Computed values

* GaAlP₂ [R3m]: PET-OMat-S (machine-learned potential) G_Hill 48.74 GPa, Hill-averaged Young's modulus 121.1 GPa, elastic modulus C11 151.7 GPa, elastic modulus C12 46.55 GPa, elastic modulus C13 36.87 GPa, elastic modulus C33 161.5 GPa
* perovskite MoNaO₃: PET-MAD-S 1.6 (machine-learned potential) G_Hill 93.51 GPa, Hill-averaged Young's modulus 239.3 GPa, elastic modulus C11 369.5 GPa, elastic modulus C12 86.44 GPa, elastic modulus C44 70.44 GPa, ν (Hill average) 0.279
* Al₂PbTe₄ [I422]: PBEsol G_Hill 16.17 GPa, Hill-averaged Young's modulus 41.60 GPa, elastic modulus C11 41.77 GPa, elastic modulus C12 27.56 GPa, elastic modulus C13 19.56 GPa
* Pt2InSb [Pmn21]: PET-OMAD-S (machine-learned potential) G_Hill 35.21 GPa, Hill-averaged Young's modulus 97.07 GPa
* Hf₂YCsO₆ [P4/mmm]: MACE-MPA-0 (machine-learned potential) G_Hill 80.99 GPa, Hill-averaged Young's modulus 208.9 GPa, elastic modulus C11 279.8 GPa, elastic modulus C12 102.7 GPa, elastic modulus C13 95.17 GPa, elastic modulus C33 348.9 GPa
* CuSrOS [Cmcm]: MACE-MPA-0 (machine-learned potential) G_Hill 28.03 GPa, Hill-averaged Young's modulus 71.67 GPa
* Ga₂In₂N₃F₃ [R3]: PET-MAD-S 1.6 (machine-learned potential) G_Hill 46.49 GPa, Hill-averaged Young's modulus 119.8 GPa, elastic modulus C11 265.0 GPa, elastic modulus C12 112.0 GPa, elastic modulus C13 26.69 GPa, elastic modulus C33 108.4 GPa
* NbTaP₂ [P6̄m2]: PET-MAD-S 1.6 (machine-learned potential) G_Hill 114.2 GPa, Hill-averaged Young's modulus 279.8 GPa, elastic modulus C11 261.3 GPa, elastic modulus C12 93.04 GPa, elastic modulus C13 121.9 GPa, elastic modulus C33 362.4 GPa